Simulation summary

Electrons in Hf3Ir5B2 (P4/mbm) was studied in r2SCAN + SOC (remark: The undoped crystal's own electrons and holes change the coefficient by 10 μV/K or more up to 10²¹ per cm³ at 300 K, up to 10²¹ at 600 K and up to 10²¹ at 900 K, and the second set's often at heavier doping and lower temperature too. Those values hang on the overlap, and on giving electrons and holes the same relaxation time. r2SCAN can close a real gap. HSE06 gives these bands no gap), where its thermoelectric power (TEP) at 600 K with doping of 1e+21 per cubic centimetre equals -2 μV/K.

Within r2SCAN + SOC, electrons as charge carriers in P$_3$ScZn$_3$ (P6$_3$/mmc) (remark: The undoped crystal's own electrons and holes change the coefficient by 10 μV/K or more up to 10¹⁸ per cm³ at 300 K, up to 10¹⁹ at 600 K and up to 10²⁰ at 900 K, and the second set's often at heavier doping and lower temperature too. Those values, of which some even have their sign reversed, hang on the gap, and on giving electrons and holes the same relaxation time. r2SCAN usually makes a gap too narrow) is found to have a thermoelectric power (TEP) at 600 K with doping of 1e+18 per cubic centimetre of 3 μV/K.

Within HSE06 + SOC, electrons as charge carriers in MgO$_{10}$P$_2$Ti$_2$ (P2$_1$/c) (remark: The electrons are so heavy that they may hop rather than move in bands, which the calculation assumes) is found to have a thermoelectric power (TEP) at 600 K with doping of 1e+18 per cubic centimetre of -770 μV/K, a thermoelectric power (TEP) at 600 K with doping of 1e+19 per cubic centimetre of -572 μV/K, a thermoelectric power (TEP) at 600 K with doping of 1e+20 per cubic centimetre of -374 μV/K and a thermoelectric power (TEP) at 600 K with doping of 1e+21 per cubic centimetre of -180 μV/K.

Within r2SCAN + SOC, electrons as charge carriers in N$_{14}$P$_8$Sr (Cmcm) is found to have a thermoelectric power (TEP) at 600 K with doping of 1e+18 per cubic centimetre of -589 μV/K, a thermoelectric power (TEP) at 600 K with doping of 1e+19 per cubic centimetre of -391 μV/K, a thermoelectric power (TEP) at 600 K with doping of 1e+20 per cubic centimetre of -200 μV/K and a thermoelectric power (TEP) at 600 K with doping of 1e+21 per cubic centimetre of -62 μV/K.

Holes in YAlTeO6 (P-31c) was studied in HSE06 + SOC, where its thermoelectric power (TEP) at 600 K with doping of 1e+18 per cubic centimetre equals 840 μV/K, its thermoelectric power (TEP) at 600 K with doping of 1e+19 per cubic centimetre equals 642 μV/K, its thermoelectric power (TEP) at 600 K with doping of 1e+20 per cubic centimetre equals 444 μV/K and its thermoelectric power (TEP) at 600 K with doping of 1e+21 per cubic centimetre equals 248 μV/K.

Within r2SCAN + SOC, mobile holes (h⁺) in ordered Mg$_{0.2}$Hg$_{0.8}$Se (I$\bar{4}$m2) (remark: The undoped crystal's own electrons and holes change the coefficient by 10 μV/K or more up to 10¹⁹ per cm³ at 300 K, up to 10²⁰ at 600 K and up to 10²⁰ at 900 K, and the second set's often at heavier doping and lower temperature too. Those values, of which some even have their sign reversed, hang on the gap, and on giving electrons and holes the same relaxation time. r2SCAN can close a real gap. HSE06 gives these bands a gap of 0.32 eV) is found to have a thermoelectric power (TEP) at 600 K with doping of 1e+19 per cubic centimetre of 6 μV/K.

Within r2SCAN + SOC, electrons as charge carriers in As$_2$Ge$_3$Te$_6$ (R$\bar{3}$m) (remark: The undoped crystal's own electrons and holes change the coefficient by 10 μV/K or more up to 10¹⁸ per cm³ at 300 K, up to 10²⁰ at 600 K and up to 10²⁰ at 900 K, and the second set's often at heavier doping and lower temperature too. Those values, of which some even have their sign reversed, hang on the gap, and on giving electrons and holes the same relaxation time. r2SCAN usually makes a gap too narrow) is found to have a thermoelectric power (TEP) at 600 K with doping of 1e+18 per cubic centimetre of 56 μV/K, a thermoelectric power (TEP) at 600 K with doping of 1e+19 per cubic centimetre of -44 μV/K, a thermoelectric power (TEP) at 600 K with doping of 1e+20 per cubic centimetre of -199 μV/K and a thermoelectric power (TEP) at 600 K with doping of 1e+21 per cubic centimetre of -117 μV/K.

Electrons as charge carriers in antiperovskite BPbSc$_3$ was studied in HSE06 + SOC, where its thermoelectric power (TEP) at 600 K with doping of 1e+18 per cubic centimetre equals 24 μV/K, its thermoelectric power (TEP) at 600 K with doping of 1e+19 per cubic centimetre equals 23 μV/K and its thermoelectric power (TEP) at 600 K with doping of 1e+20 per cubic centimetre equals 15 μV/K.

Electrons as charge carriers in ordered MgTe$_{0.8}$Se$_{0.2}$ (P3m1) was studied in r2SCAN + SOC, where its thermoelectric power (TEP) at 600 K with doping of 1e+18 per cubic centimetre equals -406 μV/K, its thermoelectric power (TEP) at 600 K with doping of 1e+19 per cubic centimetre equals -209 μV/K and its thermoelectric power (TEP) at 600 K with doping of 1e+20 per cubic centimetre equals -45 μV/K.

Within r2SCAN + SOC, holes in 51R-SiC (R3m) is found to have a thermoelectric power (TEP) at 600 K with doping of 1e+18 per cubic centimetre of 691 μV/K, a thermoelectric power (TEP) at 600 K with doping of 1e+19 per cubic centimetre of 493 μV/K, a thermoelectric power (TEP) at 600 K with doping of 1e+20 per cubic centimetre of 297 μV/K and a thermoelectric power (TEP) at 600 K with doping of 1e+21 per cubic centimetre of 124 μV/K.

Mobile holes (h⁺) in Ge$_2$O$_8$ScTa (I$\bar{4}$m2) was studied in HSE06 + SOC, where its thermoelectric power (TEP) at 600 K with doping of 1e+18 per cubic centimetre equals 825 μV/K, its thermoelectric power (TEP) at 600 K with doping of 1e+19 per cubic centimetre equals 626 μV/K, its thermoelectric power (TEP) at 600 K with doping of 1e+20 per cubic centimetre equals 429 μV/K and its thermoelectric power (TEP) at 600 K with doping of 1e+21 per cubic centimetre equals 236 μV/K.

Mobile holes (h⁺) in C$_2$WY (Pnma) was studied in r2SCAN + SOC (remark: The undoped crystal's own electrons and holes change the coefficient by 10 μV/K or more up to 10²¹ per cm³ at 300 K, up to 10²¹ at 600 K and up to 10²¹ at 900 K, and the second set's often at heavier doping and lower temperature too. Those values, of which some even have their sign reversed, hang on the overlap, and on giving electrons and holes the same relaxation time. r2SCAN can close a real gap. HSE06 gives these bands no gap), where its thermoelectric power (TEP) at 600 K with doping of 1e+18 per cubic centimetre equals -1 μV/K, its thermoelectric power (TEP) at 600 K with doping of 1e+19 per cubic centimetre equals -1 μV/K, its thermoelectric power (TEP) at 600 K with doping of 1e+20 per cubic centimetre equals -1 μV/K and its thermoelectric power (TEP) at 600 K with doping of 1e+21 per cubic centimetre equals -2 μV/K.

Holes in ZrCoBi (F-43m) was studied in HSE06 + SOC, where its thermoelectric power (TEP) at 600 K with doping of 1e+18 per cubic centimetre equals 653 μV/K, its thermoelectric power (TEP) at 600 K with doping of 1e+19 per cubic centimetre equals 456 μV/K, its thermoelectric power (TEP) at 600 K with doping of 1e+20 per cubic centimetre equals 269 μV/K and its thermoelectric power (TEP) at 600 K with doping of 1e+21 per cubic centimetre equals 145 μV/K.

Mobile holes (h⁺) in CrLa$_6$O$_{12}$ (R$\bar{3}$) was studied in HSE06 + SOC (remark: The holes are so heavy that they may hop rather than move in bands, which the calculation assumes), where its thermoelectric power (TEP) at 600 K with doping of 1e+18 per cubic centimetre equals 825 μV/K, its thermoelectric power (TEP) at 600 K with doping of 1e+19 per cubic centimetre equals 627 μV/K, its thermoelectric power (TEP) at 600 K with doping of 1e+20 per cubic centimetre equals 428 μV/K and its thermoelectric power (TEP) at 600 K with doping of 1e+21 per cubic centimetre equals 230 μV/K.

Electrons as charge carriers in CaO$_{10}$S$_3$ (P2$_1$/c) was studied in r2SCAN + SOC, where its thermoelectric power (TEP) at 600 K with doping of 1e+21 per cubic centimetre equals -44 μV/K.

Within HSE06 + SOC, mobile holes (h⁺) in NiO$_6$SrTe (P312) (remark: The holes are so heavy that they may hop rather than move in bands, which the calculation assumes) is found to have a thermoelectric power (TEP) at 600 K with doping of 1e+18 per cubic centimetre of 856 μV/K, a thermoelectric power (TEP) at 600 K with doping of 1e+19 per cubic centimetre of 657 μV/K, a thermoelectric power (TEP) at 600 K with doping of 1e+20 per cubic centimetre of 459 μV/K and a thermoelectric power (TEP) at 600 K with doping of 1e+21 per cubic centimetre of 262 μV/K.

Within HSE06 + SOC, mobile holes (h⁺) in In$_2$O$_7$Pd$_2$ pyrochlore is found to have a thermoelectric power (TEP) at 600 K with doping of 1e+18 per cubic centimetre of 802 μV/K, a thermoelectric power (TEP) at 600 K with doping of 1e+19 per cubic centimetre of 604 μV/K, a thermoelectric power (TEP) at 600 K with doping of 1e+20 per cubic centimetre of 407 μV/K and a thermoelectric power (TEP) at 600 K with doping of 1e+21 per cubic centimetre of 221 μV/K.

Electrons as charge carriers in Al$_2$BaO$_8$Ti$_2$ (P$\bar{3}$) was studied in HSE06 + SOC (remark: The electrons are so heavy that they may hop rather than move in bands, which the calculation assumes), where its thermoelectric power (TEP) at 600 K with doping of 1e+18 per cubic centimetre equals -853 μV/K, its thermoelectric power (TEP) at 600 K with doping of 1e+19 per cubic centimetre equals -654 μV/K, its thermoelectric power (TEP) at 600 K with doping of 1e+20 per cubic centimetre equals -456 μV/K and its thermoelectric power (TEP) at 600 K with doping of 1e+21 per cubic centimetre equals -257 μV/K.

Within HSE06 + SOC, electrons as charge carriers in As$_2$Ge$_5$Te$_8$ (P$\bar{3}$m1) is found to have a thermoelectric power (TEP) at 600 K with doping of 1e+18 per cubic centimetre of 118 μV/K and a thermoelectric power (TEP) at 600 K with doping of 1e+19 per cubic centimetre of -75 μV/K.

Within HSE06 + SOC, electrons in Sn5TeS4 (C2/m) is found to have a thermoelectric power (TEP) at 600 K with doping of 1e+21 per cubic centimetre of -60 μV/K.

Mobile holes (h⁺) in F$_8$I$_2$Pb$_5$ (R3m) was studied in HSE06 + SOC, where its thermoelectric power (TEP) at 600 K with doping of 1e+18 per cubic centimetre equals 552 μV/K, its thermoelectric power (TEP) at 600 K with doping of 1e+19 per cubic centimetre equals 354 μV/K, its thermoelectric power (TEP) at 600 K with doping of 1e+20 per cubic centimetre equals 164 μV/K and its thermoelectric power (TEP) at 600 K with doping of 1e+21 per cubic centimetre equals 83 μV/K.

Mobile holes (h⁺) in ZnC$_4$O$_4$·2H$_2$O (C2/c) was studied in HSE06 + SOC (remark: The holes are so heavy that they may hop rather than move in bands, which the calculation assumes), where its thermoelectric power (TEP) at 600 K with doping of 1e+18 per cubic centimetre equals 803 μV/K, its thermoelectric power (TEP) at 600 K with doping of 1e+19 per cubic centimetre equals 604 μV/K, its thermoelectric power (TEP) at 600 K with doping of 1e+20 per cubic centimetre equals 406 μV/K and its thermoelectric power (TEP) at 600 K with doping of 1e+21 per cubic centimetre equals 208 μV/K.

Electrons as charge carriers in lanthanum ammonium sulfate (P2$_1$/m) was studied in HSE06 + SOC, where its thermoelectric power (TEP) at 600 K with doping of 1e+20 per cubic centimetre equals -310 μV/K and its thermoelectric power (TEP) at 600 K with doping of 1e+21 per cubic centimetre equals -141 μV/K.

Electrons in TaPtS5 (Cmcm) was studied in r2SCAN + SOC (remark: The undoped crystal's own electrons and holes change the coefficient by 10 μV/K or more up to 10²⁰ per cm³ at 300 K, up to 10²⁰ at 600 K and up to 10²¹ at 900 K, and the second set's often at heavier doping and lower temperature too. Those values, of which some even have their sign reversed, hang on the overlap, and on giving electrons and holes the same relaxation time. r2SCAN can close a real gap. HSE06 gives these bands no gap), where its thermoelectric power (TEP) at 600 K with doping of 1e+18 per cubic centimetre equals 6 μV/K, its thermoelectric power (TEP) at 600 K with doping of 1e+19 per cubic centimetre equals 6 μV/K and its thermoelectric power (TEP) at 600 K with doping of 1e+20 per cubic centimetre equals 5 μV/K.